Calculated properties

Crystal  Theory  Shortest interfacial C–Rh bond, adsorbate C to surface Rh [Å]  Shortest interfacial H–Rh bond, adsorbate H to surface Rh [Å]  Maximum C–C bond distance in the adsorbate [Å]  d_C–H of the adsorbed species [Å]
CH2CCHCHCHCCH/Rh(100)  rev-vdW-DF2  2.03  1.98  1.47  1.15